Computed values

| compound | symmetry | method | remark | lowest zone-center optical phonon frequency (negative if imaginary) [cm^-1] |
|---|---|---|---|---|
| SrPb₂Hf₃O₉ | No. 65 | MACE-MPA-0 (machine-learned potential) | - | -103.0 |
| Cd₃Zn₂S₃Te₂ | No. 119 | GGA-PBEsol | - | 32.21 |
| YMn₂PbSi | No. 107 | MACE-MPA-0 (machine-learned potential) | not the ground state | 81.99 |
| PoSe2 | R-3m | rev-vdW-DF2 | - | 18.64 |